| compound | symmetry | case | method | remark | result |
|---|---|---|---|---|---|
| hexagonal InPdLu | P-62m, No. 189 | - | GGA-PBEsol | not checked against measurements | areal ballistic conductance for transport normal to the (0001) plane 0.638 ×10¹⁵ S/m²; areal ballistic conductance for transport normal to the (10-10) plane 0.357 ×10¹⁵ S/m²; areal ballistic conductance for transport normal to the (11-20) plane 0.364 ×10¹⁵ S/m²; areal ballistic conductance for transport normal to the (10-11) plane 0.627 ×10¹⁵ S/m²; orientation-averaged ballistic conductance per unit area 0.502 ×10¹⁵ S/m² |
| D023 InPd3 | - | cell and coordinates from the r²SCAN meta-GGA | r²SCAN | - | areal ballistic conductance for transport normal to the (001) plane 0.218 ×10¹⁵ S/m²; areal ballistic conductance for transport normal to the (100) plane 0.251 ×10¹⁵ S/m²; areal ballistic conductance for transport normal to the (110) plane 0.244 ×10¹⁵ S/m²; areal ballistic conductance for transport normal to the (101) plane 0.247 ×10¹⁵ S/m²; areal ballistic conductance for transport normal to the (111) plane 0.246 ×10¹⁵ S/m² |
| tetragonal Ni16La7 | I-42m, No. 121 | cell and coordinates from the r²SCAN meta-GGA | r²SCAN | - | areal ballistic conductance for transport normal to the (001) plane 0.230 ×10¹⁵ S/m²; areal ballistic conductance for transport normal to the (100) plane 0.220 ×10¹⁵ S/m²; areal ballistic conductance for transport normal to the (110) plane 0.225 ×10¹⁵ S/m²; areal ballistic conductance for transport normal to the (101) plane 0.229 ×10¹⁵ S/m²; areal ballistic conductance for transport normal to the (111) plane 0.230 ×10¹⁵ S/m² |
| cubic Laves phase Rh2Y | - | cell and coordinates from the r²SCAN meta-GGA | r2SCAN + spin-orbit coupling | - | areal ballistic conductance for transport normal to the (001) plane 0.451 ×10¹⁵ S/m²; areal ballistic conductance for transport normal to the (110) plane 0.444 ×10¹⁵ S/m²; areal ballistic conductance for transport normal to the (111) plane 0.434 ×10¹⁵ S/m² |
| tetragonal molybdenum monoboride | I4_1/amd, No. 141 | cell and coordinates from the r²SCAN meta-GGA | GGA-PBEsol | - | areal ballistic conductance for transport normal to the (001) plane 0.592 ×10¹⁵ S/m²; areal ballistic conductance for transport normal to the (100) plane 0.782 ×10¹⁵ S/m²; areal ballistic conductance for transport normal to the (110) plane 0.761 ×10¹⁵ S/m²; areal ballistic conductance for transport normal to the (101) plane 0.778 ×10¹⁵ S/m²; areal ballistic conductance for transport normal to the (111) plane 0.759 ×10¹⁵ S/m² |
| Ir3Si | I4/mcm | r2SCAN structure | GGA-PBEsol | - | areal ballistic conductance for transport normal to the (001) plane 0.391 ×10¹⁵ S/m²; areal ballistic conductance for transport normal to the (100) plane 0.375 ×10¹⁵ S/m²; areal ballistic conductance for transport normal to the (110) plane 0.378 ×10¹⁵ S/m²; areal ballistic conductance for transport normal to the (101) plane 0.391 ×10¹⁵ S/m²; areal ballistic conductance for transport normal to the (111) plane 0.391 ×10¹⁵ S/m² |
| orthorhombic PdBaSb2 | Cmcm, No. 63 | at the r2SCAN equilibrium geometry, lattice constants ordered a < c < b | HSE | without dispersion, so weakly bound layers or chains may lie too far apart | areal ballistic conductance for transport normal to the (001) plane 0.316 ×10¹⁵ S/m²; areal ballistic conductance for transport normal to the (100) plane 0.252 ×10¹⁵ S/m²; areal ballistic conductance for transport normal to the (010) plane 0.135 ×10¹⁵ S/m²; areal ballistic conductance for transport normal to the (110) plane 0.247 ×10¹⁵ S/m²; areal ballistic conductance for transport normal to the (101) plane 0.301 ×10¹⁵ S/m²; areal ballistic conductance for transport normal to the (011) plane 0.310 ×10¹⁵ S/m² |
| C49 HfSi2 | Cmcm | - | HSE | not checked against measurements | areal ballistic conductance for transport normal to the (001) plane 0.409 ×10¹⁵ S/m²; areal ballistic conductance for transport normal to the (100) plane 0.358 ×10¹⁵ S/m²; areal ballistic conductance for transport normal to the (010) plane 0.217 ×10¹⁵ S/m²; areal ballistic conductance for transport normal to the (110) plane 0.353 ×10¹⁵ S/m²; areal ballistic conductance for transport normal to the (101) plane 0.379 ×10¹⁵ S/m²; areal ballistic conductance for transport normal to the (011) plane 0.402 ×10¹⁵ S/m² |
| tetragonal Cu6BaAs2 | P4/mmm, No. 123 | cell and coordinates from the r²SCAN meta-GGA | HSE | - | areal ballistic conductance for transport normal to the (001) plane 0.286 ×10¹⁵ S/m²; areal ballistic conductance for transport normal to the (100) plane 0.331 ×10¹⁵ S/m²; areal ballistic conductance for transport normal to the (110) plane 0.366 ×10¹⁵ S/m²; areal ballistic conductance for transport normal to the (101) plane 0.352 ×10¹⁵ S/m²; areal ballistic conductance for transport normal to the (111) plane 0.372 ×10¹⁵ S/m² |
| RhBe | Pm-3m | - | r2SCAN + spin-orbit coupling | not checked against measurements | areal ballistic conductance for transport normal to the (001) plane 1.36 ×10¹⁵ S/m²; areal ballistic conductance for transport normal to the (110) plane 1.38 ×10¹⁵ S/m²; areal ballistic conductance for transport normal to the (111) plane 1.39 ×10¹⁵ S/m²; orientation-averaged ballistic conductance per unit area 1.38 ×10¹⁵ S/m² |
| tetragonal Bi8Ni8SI | P4, No. 75 | cell and coordinates from the r²SCAN meta-GGA | HSE | - | areal ballistic conductance for transport normal to the (001) plane 0.435 ×10¹⁵ S/m²; areal ballistic conductance for transport normal to the (100) plane 0.137 ×10¹⁵ S/m²; areal ballistic conductance for transport normal to the (110) plane 0.144 ×10¹⁵ S/m²; areal ballistic conductance for transport normal to the (101) plane 0.404 ×10¹⁵ S/m²; areal ballistic conductance for transport normal to the (111) plane 0.380 ×10¹⁵ S/m² |
| hexagonal Bi2GaLa | P6/mmm, No. 191 | cell and coordinates from the r²SCAN meta-GGA | r2SCAN + spin-orbit coupling | without dispersion, so weakly bound layers or chains may lie too far apart | areal ballistic conductance for transport normal to the (0001) plane 0.225 ×10¹⁵ S/m²; areal ballistic conductance for transport normal to the (10-10) plane 0.113 ×10¹⁵ S/m²; areal ballistic conductance for transport normal to the (11-20) plane 0.113 ×10¹⁵ S/m²; areal ballistic conductance for transport normal to the (10-11) plane 0.215 ×10¹⁵ S/m² |
| Al2Ti5C3 MAX phase | - | cell and coordinates from the r²SCAN meta-GGA | r²SCAN | - | areal ballistic conductance for transport normal to the (0001) plane 0.144 ×10¹⁵ S/m²; areal ballistic conductance for transport normal to the (10-10) plane 0.487 ×10¹⁵ S/m²; areal ballistic conductance for transport normal to the (11-20) plane 0.465 ×10¹⁵ S/m²; areal ballistic conductance for transport normal to the (10-11) plane 0.486 ×10¹⁵ S/m² |
| orthorhombic Pd3Ti2 | Cmcm, No. 63 | r2SCAN-optimized geometry, lattice parameters a > b > c | LAK | - | areal ballistic conductance for transport normal to the (001) plane 0.469 ×10¹⁵ S/m²; areal ballistic conductance for transport normal to the (100) plane 0.362 ×10¹⁵ S/m²; areal ballistic conductance for transport normal to the (010) plane 0.455 ×10¹⁵ S/m²; areal ballistic conductance for transport normal to the (110) plane 0.449 ×10¹⁵ S/m²; areal ballistic conductance for transport normal to the (101) plane 0.465 ×10¹⁵ S/m²; areal ballistic conductance for transport normal to the (011) plane 0.471 ×10¹⁵ S/m² |
| aurostibite (gold diantimonide) | - | cell and coordinates from the r²SCAN meta-GGA | GGA-PBEsol | - | areal ballistic conductance for transport normal to the (001) plane 0.486 ×10¹⁵ S/m²; areal ballistic conductance for transport normal to the (110) plane 0.441 ×10¹⁵ S/m²; areal ballistic conductance for transport normal to the (111) plane 0.446 ×10¹⁵ S/m² |
| cubic In2RhLi | Fm-3m, No. 225 | - | RPBE | not checked against measurements | areal ballistic conductance for transport normal to the (001) plane 0.784 ×10¹⁵ S/m²; areal ballistic conductance for transport normal to the (110) plane 0.744 ×10¹⁵ S/m²; areal ballistic conductance for transport normal to the (111) plane 0.776 ×10¹⁵ S/m²; orientation-averaged ballistic conductance per unit area 0.767 ×10¹⁵ S/m² |
| hexagonal AuMg3 | P6_3/mmc, No. 194 | cell and coordinates from the r²SCAN meta-GGA | GGA-PBEsol | - | areal ballistic conductance for transport normal to the (0001) plane 0.424 ×10¹⁵ S/m²; areal ballistic conductance for transport normal to the (10-10) plane 0.555 ×10¹⁵ S/m²; areal ballistic conductance for transport normal to the (11-20) plane 0.541 ×10¹⁵ S/m²; areal ballistic conductance for transport normal to the (10-11) plane 0.550 ×10¹⁵ S/m² |
| Y4Co3Ga16 | P4/mmm | r2SCAN structure | LAK | - | areal ballistic conductance for transport normal to the (001) plane 0.0881 ×10¹⁵ S/m²; areal ballistic conductance for transport normal to the (100) plane 0.223 ×10¹⁵ S/m²; areal ballistic conductance for transport normal to the (110) plane 0.216 ×10¹⁵ S/m²; areal ballistic conductance for transport normal to the (101) plane 0.204 ×10¹⁵ S/m²; areal ballistic conductance for transport normal to the (111) plane 0.205 ×10¹⁵ S/m² |
| hexagonal Zn5Ca | P6/mmm, No. 191 | - | TASK | not checked against measurements | areal ballistic conductance for transport normal to the (0001) plane 0.560 ×10¹⁵ S/m²; areal ballistic conductance for transport normal to the (10-10) plane 0.550 ×10¹⁵ S/m²; areal ballistic conductance for transport normal to the (11-20) plane 0.579 ×10¹⁵ S/m²; areal ballistic conductance for transport normal to the (10-11) plane 0.643 ×10¹⁵ S/m²; orientation-averaged ballistic conductance per unit area 0.614 ×10¹⁵ S/m² |
| orthorhombic Sn2PdCa | Cmcm, No. 63 | at the r2SCAN equilibrium geometry, lattice constants ordered a < c < b | LAK | - | areal ballistic conductance for transport normal to the (111) plane 0.406 ×10¹⁵ S/m² |
| AuIn2 | Fm-3m | - | r²SCAN | not checked against measurements | areal ballistic conductance for transport normal to the (001) plane 0.666 ×10¹⁵ S/m²; areal ballistic conductance for transport normal to the (110) plane 0.667 ×10¹⁵ S/m²; areal ballistic conductance for transport normal to the (111) plane 0.691 ×10¹⁵ S/m²; orientation-averaged ballistic conductance per unit area 0.675 ×10¹⁵ S/m² |
| MnP-type PtGe | Pnma | r2SCAN structure, axes b < a < c | GGA-PBEsol | - | areal ballistic conductance for transport normal to the (111) plane 0.426 ×10¹⁵ S/m² |
| orthorhombic InSr | Fdd2, No. 43 | at the r2SCAN equilibrium geometry, lattice constants ordered c < a < b | GGA-PBEsol | - | areal ballistic conductance for transport normal to the (111) plane 0.0986 ×10¹⁵ S/m² |
| CaCu5-type SrCu5 | P6/mmm | r2SCAN structure | r2SCAN + spin-orbit coupling | - | areal ballistic conductance for transport normal to the (0001) plane 0.850 ×10¹⁵ S/m²; areal ballistic conductance for transport normal to the (10-10) plane 0.557 ×10¹⁵ S/m²; areal ballistic conductance for transport normal to the (11-20) plane 0.581 ×10¹⁵ S/m²; areal ballistic conductance for transport normal to the (10-11) plane 0.791 ×10¹⁵ S/m² |
| L21 AlZrCu2 | - | - | r²SCAN | not checked against measurements | areal ballistic conductance for transport normal to the (001) plane 0.567 ×10¹⁵ S/m²; areal ballistic conductance for transport normal to the (110) plane 0.605 ×10¹⁵ S/m²; areal ballistic conductance for transport normal to the (111) plane 0.643 ×10¹⁵ S/m²; orientation-averaged ballistic conductance per unit area 0.610 ×10¹⁵ S/m² |
| orthorhombic Rh2B | Pnma, No. 62 | after r2SCAN structural relaxation, unit cell with b < a < c | LAK | - | areal ballistic conductance for transport normal to the (001) plane 0.482 ×10¹⁵ S/m²; areal ballistic conductance for transport normal to the (100) plane 0.624 ×10¹⁵ S/m²; areal ballistic conductance for transport normal to the (010) plane 0.678 ×10¹⁵ S/m²; areal ballistic conductance for transport normal to the (110) plane 0.665 ×10¹⁵ S/m²; areal ballistic conductance for transport normal to the (101) plane 0.600 ×10¹⁵ S/m²; areal ballistic conductance for transport normal to the (011) plane 0.650 ×10¹⁵ S/m² |
| orthorhombic PtCaGe | Pnma, No. 62 | after r2SCAN structural relaxation, unit cell with b < a < c | r2SCAN + spin-orbit coupling | - | areal ballistic conductance for transport normal to the (001) plane 0.339 ×10¹⁵ S/m²; areal ballistic conductance for transport normal to the (100) plane 0.304 ×10¹⁵ S/m²; areal ballistic conductance for transport normal to the (010) plane 0.480 ×10¹⁵ S/m²; areal ballistic conductance for transport normal to the (110) plane 0.451 ×10¹⁵ S/m²; areal ballistic conductance for transport normal to the (101) plane 0.362 ×10¹⁵ S/m²; areal ballistic conductance for transport normal to the (011) plane 0.460 ×10¹⁵ S/m² |
| tr6-calcium digermanide | - | cell and coordinates from the r²SCAN meta-GGA | LAK | - | areal ballistic conductance for transport normal to the (0001) plane 0.0403 ×10¹⁵ S/m²; areal ballistic conductance for transport normal to the (10-10) plane 0.0571 ×10¹⁵ S/m²; areal ballistic conductance for transport normal to the (11-20) plane 0.0578 ×10¹⁵ S/m²; areal ballistic conductance for transport normal to the (10-11) plane 0.0576 ×10¹⁵ S/m² |
| Rb2Au3 | Immm | r2SCAN structure, axes a < b < c | GGA-PBEsol | - | areal ballistic conductance for transport normal to the (111) plane 0.299 ×10¹⁵ S/m² |
| K4P3 | Cmcm | r2SCAN structure, axes a < b < c | HSE | without dispersion, so weakly bound layers or chains may lie too far apart | areal ballistic conductance for transport normal to the (001) plane 0.0512 ×10¹⁵ S/m²; areal ballistic conductance for transport normal to the (100) plane 0.184 ×10¹⁵ S/m²; areal ballistic conductance for transport normal to the (010) plane 0.0186 ×10¹⁵ S/m²; areal ballistic conductance for transport normal to the (110) plane 0.168 ×10¹⁵ S/m²; areal ballistic conductance for transport normal to the (101) plane 0.174 ×10¹⁵ S/m²; areal ballistic conductance for transport normal to the (011) plane 0.0333 ×10¹⁵ S/m² |
| hexagonal Pt5Ca | P6/mmm, No. 191 | cell and coordinates from the r²SCAN meta-GGA | r2SCAN + spin-orbit coupling | - | areal ballistic conductance for transport normal to the (0001) plane 0.581 ×10¹⁵ S/m²; areal ballistic conductance for transport normal to the (10-10) plane 0.445 ×10¹⁵ S/m²; areal ballistic conductance for transport normal to the (11-20) plane 0.453 ×10¹⁵ S/m²; areal ballistic conductance for transport normal to the (10-11) plane 0.584 ×10¹⁵ S/m² |
| orthorhombic AlPd2Sr2 | Fdd2, No. 43 | at the r2SCAN equilibrium geometry, lattice constants ordered c < a < b | r²SCAN | - | areal ballistic conductance for transport normal to the (111) plane 0.224 ×10¹⁵ S/m² |